Compound  Symmetry  System  Functional  Remark  Result  expt.
AlCl3  R-3, No. 148  -  rev-vdW-DF2+SOC  -  calculated smallest direct gap 5.379 eV  -
InBiSb2S3Te3  Pm  -  HSE06+D3(BJ)  -  calculated smallest direct gap 0.826 eV; median energy of the optical transitions 2.673 eV  -
In2Zn2O5  P-3m1, No. 164  -  GW (G0W0@PBE)  -  calculated smallest direct gap 2.029 eV  -
Al3GaS4F4  P3m1, No. 156  -  HSE06+D3  -  calculated smallest direct gap 5.101 eV; hole mass (harmonic mean over directions) 2.036 m_e; shear modulus (Hill average) 17.24 GPa; Young's modulus (Hill average) 42.92 GPa; elastic constant C11 105.3 GPa; elastic constant C12 36.17 GPa  -
CsRbAgBi  P21/m  -  DFT-HSE06  -  calculated smallest direct gap 1.293 eV; shear modulus (Hill average) 6.16 GPa; Young's modulus (Hill average) 16.05 GPa; Poisson's ratio (Hill average) 0.303; longitudinal speed of sound in a polycrystal 2.049 km/s; transverse speed of sound in a polycrystal 1.090 km/s  -
HfGeSi2O8  P3  -  r2SCAN+rVV10  -  calculated smallest direct gap 5.147 eV  -
BaLuCuS2Te  Cmcm  -  DFT-HSE06  -  calculated smallest direct gap 1.435 eV  -
YGa3Al2N6  C222, No. 21  -  DFT-HSE06  -  calculated smallest direct gap 3.757 eV  -
Ca2SiS4  P21/m  on the lattice of Sr2SiS4  DD-r2SCANH  -  calculated smallest direct gap 4.700 eV  -
SnO2  C2/m, No. 12  in the unit cell of PbO2  evGW0@PBEsol  -  calculated smallest direct gap 1.450 eV  SnO2 (P42/mnm): band gap = 3.7 eV (n-type)
NaAg2AlBr6  Fm-3m, No. 225  -  DFT-HSE06  -  calculated smallest direct gap 2.136 eV  -
Ge6SSe4Te  Cm, No. 8  pressurized to 4.5 GPa  DFT-PBEsol  doubtful: the gap is so narrow that the bands may be crossed or inverted  calculated smallest direct gap 0.195 eV  -
beta-Y2NCl3  C2/m  +2.4% uniaxial strain along [010], other dimensions held  DFT-r2SCAN  -  calculated smallest direct gap 3.012 eV  -
BaZrTiO5  C2/c, No. 15  in the unit cell of BaZrGeO5  DFT-HSE06  -  calculated smallest direct gap 5.249 eV; median energy of the optical transitions 9.733 eV  -
LiZrIrSi  F-43m  -  r2SCANh  -  calculated smallest direct gap 2.868 eV  -
RbMgAs  P4/nmm, No. 129  in the unit cell of RbMgSb  DFT-HSE06  -  calculated smallest direct gap 1.229 eV; elastic constant C11 37.61 GPa; elastic constant C12 -0.09 GPa; elastic constant C13 0.74 GPa; elastic constant C33 -3.22 GPa; elastic constant C44 9.61 GPa  -